Computed values

| crystal | symmetry | method | surface energy [J/m2] |
|---|---|---|---|
| tetragonal SnZr2(112) | #140 | r2SCAN+rVV10 | 1.7 |
| rhombohedral Au4La3(10-11) | #148 | r2SCAN | 1.0 |